| formula | symmetry | functional | remark | result |
|---|---|---|---|---|
| cubic AlPb₂SbO₆ | No. 225 | r²SCANh | - | net magnetic moment 0.00 μB per atom |
| monoclinic AlInO₃ | No. 12 | PBE | - | formation energy -2.24 eV per atom |
| tetragonal InLi₃Ge₂ | No. 141 | the RPA on formation and cohesion (on PBEsol's orbitals) | - | cohesive energy by the RPA 2.59 eV per atom |
| orthorhombic BeCuLuS₃ | No. 36 | HSE06 | - | calculated band gap 2.53 eV |
| monoclinic CuAgCsF₆ | No. 15 | a study of an altermagnet's splitting in HSE06 (with r²SCAN's k-mesh correction) | from a coarse k-mesh | mean altermagnetic splitting in HSE06 0.043 eV |
| monoclinic Co₃O₅B | No. 10 | r²SCAN+U | - | formation energy -1.64 eV per atom |
| monoclinic V₂MgF₆ | No. 4 | r²SCAN+U | - | volume 12.0 Å³ per atom |
| orthorhombic MgBa₂Sb₂ | No. 59 | r2SCAN | - | calculated least direct gap 0.85 eV |
| CaNi12B6 | R-3m | PBE | - | calculated band gap 0.00 eV |
| ZrW3C4 | P63/mmc | PBE | - | net magnetic moment 0.00 μB per atom |
| monoclinic Sn₂Cu₅Te₇ | No. 5 | r²SCAN+rVV10 | - | net magnetic moment 0.00 μB per atom |
| GeHF3 | R3m | rev-vdW-DF2 | - | volume 15.2 Å³ per atom |
| orthorhombic SnCdSeBr₂ | No. 63 | r²SCAN+rVV10 | - | net magnetic moment 0.00 μB per atom |
| cubic TiThRa₂O₆ | No. 225 | r2SCAN | - | volume 15.9 Å³ per atom |
| tetragonal BaTe₂ | No. 140 | rev-vdW-DF2 | - | net magnetic moment 0.00 μB per atom |
| rhombohedral GdVB₂O₆ | No. 148 | r2SCAN | - | density 5.11 g/cm³; energy above competing phases 27 meV/atom; cohesive energy 6.76 eV/atom |